Calculated properties

HISS run on H interstitial in an amorphous In-Sn mixed oxide (In:Sn = 5:1 by moles of metal), E_F at CBM, ½H₂ as reference state, 155-atom structure no. 4 (remark: a learned potential made the glass; not checked against measurements; includes a lasting rearrangement of the glass) finished: ΔE_f of OH adjacent to two trapped electrons at its lowest-energy site (q = -1) = -0.51 eV